Calculated properties

[HSE06+D3(BJ)] Zr2S2SeTe (P3m1) (remark: without LO-TO splitting): highest zone-center phonon frequency = 340 cm-1
[SevenNet-0 (machine-learned potential)] Sc₃O (No. 167) (remark: without LO-TO splitting): highest zone-center phonon frequency = 266 cm-1
[AM05] Hf2Mn (I4/mmm) (remark: without LO-TO splitting): highest zone-center phonon frequency = 185 cm-1
[HSE06] Rb₃O₄F (No. 139) (remark: without LO-TO splitting): highest zone-center phonon frequency = 1277 cm-1
[PET-OMAD-S (machine-learned potential)] Sc₃Ir₂Ga (No. 123) (remark: without LO-TO splitting): highest zone-center phonon frequency = 298 cm-1
[vdW-DF2] CdInAsS (No. 160) (remark: without LO-TO splitting): highest zone-center phonon frequency = 232 cm-1
[PBEsol] SrNiCuZn (No. 160) (remark: without LO-TO splitting): highest zone-center phonon frequency = 248 cm-1
[MACE-MPA-0 (machine-learned potential)] Ag₂In₂SnSb (No. 115) (remark: without LO-TO splitting): highest zone-center phonon frequency = 121 cm-1
[PBEsol] Ba2SrH3O3Br3 (R3), +2% uniaxial strain along [11-20], other dimensions held (remark: without LO-TO splitting): highest zone-center phonon frequency = 3587 cm-1
[r2SCAN] TaRu3Al2 (P4/mmm) (remark: without LO-TO splitting): highest zone-center phonon frequency = 393 cm-1
[BEEF-vdW] RbAcSeTe (No. 160) (remark: without LO-TO splitting): highest zone-center phonon frequency = 128 cm-1
[MACE-MPA-0+D3(BJ) (machine-learned potential)] monoclinic As₂Se₃, -3% uniaxial strain along [001], other dimensions held (remark: doubtful: it relaxed to a cell whose proportions differ from the given one's by over 8%; without LO-TO splitting): highest zone-center phonon frequency = 255 cm-1
[PBEsol] HgZn₃S₄ (No. 115) (remark: without LO-TO splitting): highest zone-center phonon frequency = 320 cm-1
[r2SCAN] Sr₄Zn₃HgAs₄ (No. 1) (remark: without LO-TO splitting): highest zone-center phonon frequency = 191 cm-1
[PET-OMat-S (machine-learned potential)] Ti₆O (No. 162), +2.4% uniaxial strain along [0001] (remark: without LO-TO splitting): highest zone-center phonon frequency = 480 cm-1
[r2SCAN] AgAuI₂ (No. 194), on the lattice of KAuI2 (remark: without LO-TO splitting): highest zone-center phonon frequency = 180 cm-1
[r2SCAN] Mn₂Fe₂Ni (No. 107), +1% uniaxial strain along [001] (remark: without LO-TO splitting): highest zone-center phonon frequency = 297 cm-1
[PBEsol] Na₃Au₂I (No. 123) (remark: without LO-TO splitting): highest zone-center phonon frequency = 187 cm-1
[MACE-MPA-0 (machine-learned potential)] BaCu₄As₂ (No. 65) (remark: without LO-TO splitting): highest zone-center phonon frequency = 212 cm-1
[SevenNet-0 (machine-learned potential)] VB (No. 62), on the lattice of MnB (remark: without LO-TO splitting): highest zone-center phonon frequency = 889 cm-1
[PBEsol] LaBi₂O₄Br (No. 123) (remark: without LO-TO splitting): highest zone-center phonon frequency = 501 cm-1
[r2SCAN] Cu₃C (No. 182) (remark: without LO-TO splitting): highest zone-center phonon frequency = 619 cm-1
[PBEsol] PtIr₂Cu₃ (No. 187), +2.25% biaxial strain in the (0001) plane (remark: without LO-TO splitting): highest zone-center phonon frequency = 245 cm-1
[PET-OMAD-S (machine-learned potential)] MgHgTe₂ (No. 122) (remark: without LO-TO splitting): highest zone-center phonon frequency = 246 cm-1